γ-silicon nitride [Fd-3m, cubic]
functional: LDA
mean high-frequency relative permittivity: 5.271
static refractive index n(0) averaged over directions: 2.296
refractive index difference ne − no: 0.000
measured: Si3N4 (amorphous, noncrystalline): refractive index = 2.022 (at 619.9 nm); Si3N4 (phase not stated): electronic permittivity = 4

Ga2AlSbAs2 [Pm]
functional: r2SCAN
Sb-site bond length averaged over the 4 nearest neighbours: 2.612 Å